ωB97X-D3(BJ) predicts that the gas-phase ligand-exchange TS for MoF₅ + BH₃ → MoHF₄ + BH₂F (doublet path, step 2 of 2) has a distance between the B and F atoms that become bonded in the reaction of 1.35 Å and a B–F Mayer BO (bond made in the reaction) of 1.02.

PBE0-D3(BJ) gives gaseous BF3(NHMe2) a r(B-F) between the central atom and the ligand of 1.373 Å, a r(B-N) between the central atom and the ligand of 1.656 Å, an intrinsic atomic orbital (IAO) charge of the central B atom of 0.87 e and a net Bader charge on the B center of 2.44 e.

ωB97X-D3(BJ) predicts that an intermediate of the gas-phase ligand exchange IrF6 + BH3 → IrHF5 + BH2F (quartet, whose only reacting bonds are the old Ir-F and the new B-F) has a distance between the B and F atoms that become bonded in the reaction of 1.56 Å and a B–F Mayer BO (bond made in the reaction) of 0.63.

B3LYP-D4/C-PCM gives the intermediate in the aqueous cleavage of the B-F bond of [B(OH)3-F]⁻ by OH⁻ (3 further explicit waters, etchant at 1 mol/L, dissociative path; at this point: with the bond broken and nothing in its place) (remark: continuum solvation is poor at so high a charge) a distance between the central B and the leaving F of 4.784 Å.